Computed values

amorphous Ta0.52Sc0.26Hf0.17Si0.05O2.13 by r2SCAN+rVV10 (remark: a learned potential made the glass) => density ρ 7.15 g/cm^3
amorphous Si68Al32 oxide by r2SCAN+rVV10 (remark: a learned potential made the glass) => density ρ 2.33 g/cm^3
amorphous Ta0.95Al0.05O2.45 by r2SCAN+rVV10 (remark: a learned potential made the glass) => density ρ 7.29 g/cm^3
amorphous Sb17Te51Se32 by r2SCAN+rVV10 (remark: a learned potential made the glass) => density ρ 5.48 g/cm^3
Fe0.72Ta0.08B0.2 glass by DFT-r2SCAN (remark: a learned potential made the glass) => density ρ 8.57 g/cm^3
amorphous Ge25S75 by r2SCAN+rVV10 (remark: a learned potential made the glass) => density ρ 2.47 g/cm^3
amorphous Hf0.42Ti0.31Ta0.27O2.135 by r2SCAN+rVV10 (remark: a learned potential made the glass) => density ρ 7.488 g/cm^3, Young's modulus E 127.198 GPa, average cation coordination number 6.080, mean bond length ⟨d⟩ 2.030 Å, ΔE_form -3.393 eV/atom
amorphous Si44Ta29Mg27 oxide by a learned potential => density ρ 4.169 g/cm^3, atom density 71.213 atoms/nm³, average cation coordination number 4.649
amorphous In0.15Se0.66S0.19 by r2SCAN+rVV10 (remark: a learned potential made the glass) => density ρ 4.370 g/cm^3, Young's modulus E 18.136 GPa, mean coordination number ⟨r⟩ 2.618, mean bond length ⟨d⟩ 2.486 Å, ΔE_form -0.131 eV/atom
amorphous Y0.29Hf0.28Al0.25La0.18O1.64 by r2SCAN+rVV10 (remark: a learned potential made the glass) => density ρ 6.208 g/cm^3, Young's modulus E 110.250 GPa, average cation coordination number 5.883, mean bond length ⟨d⟩ 2.191 Å, ΔE_form -3.658 eV/atom
amorphous Co85Ta15 by DFT-r2SCAN (remark: a learned potential made the glass) => density ρ 10.778 g/cm^3, mean coordination number ⟨r⟩ 12.495, mean bond length ⟨d⟩ 2.570 Å, ΔE_form 0.069 eV/atom
amorphous Hf0.79Ba0.12Al0.09O1.835 by r2SCAN+rVV10 (remark: a learned potential made the glass) => density ρ 8.26 g/cm^3